r2SCAN+rVV10 run on monoclinic Sc4CNS2 (P2/m), face: (1 1 1) finished: (111) surface energy (lowest-energy termination) = 1.13 J/m², (111) work function for the energetically most favorable termination = 2.96 eV
r2SCAN+rVV10 run on orthorhombic ScHf3Si4 (scandium hafnium silicide) (Pmm2) finished: net magnetic moment μ = 0.00 μB/atom
r2SCAN run on hexagonal Pd2Si3 (palladium silicide) (P6_3/mmc) finished: mean formation energy of a set of vacancies = 0.59 eV
derived from a search for surface states (r2SCAN+rVV10) run on orthorhombic Ag2GeS3 (Cmc2_1) finished: fraction of the bulk semilocal band gap retained at the surface = 100 %
HSE06 run on colquiriite-type LiCaGaF6 finished: computed band gap = 9.16 eV
HSE06 run on rhombohedral Sr2PH (R-3m) finished: computed Eg^dir = 2.12 eV, computed Eg (with SOC) = 2.00 eV
RPBE run on orthorhombic TiAlSi (titanium aluminum silicide) (Cmcm), (010) surface finished: RPBE molecular adsorption energy of N2 = -0.35 eV
HSE06 run on tetragonal SrPdF4 (strontium palladium fluoride) (I4/mcm) finished: computed band gap = 3.65 eV
r2SCAN+rVV10 run on hexagonal CaGa2P2 (calcium gallium phosphide) (P6_3/mmc), (10-10) surface finished: WF = 3.58 eV
r2SCAN run on hexagonal intermetallic MoRu3 (P-6m2) finished: mean atomic volume = 14.0 A^3/atom
r2SCANh run on monoclinic Lu15YO16Se8 (Cm) finished: computed Eg (with SOC) = 2.94 eV, ρ = 9.19 g/cc, energy above the lowest-energy combination of other phases = 4 meV atom⁻¹
r2SCAN run on tetragonal Mn5Pd15B (manganese palladium boride) (P4/mmm) (remark: the magnetic order is undecided) finished: maximum local magnetic moment = 4.29 μB, volume magnetization μ0M = 0.90 T, absolute value of the spin polarization at EF = 26 %, energy by which FM order is favored over the best competing order = 1 meV per magnetic atom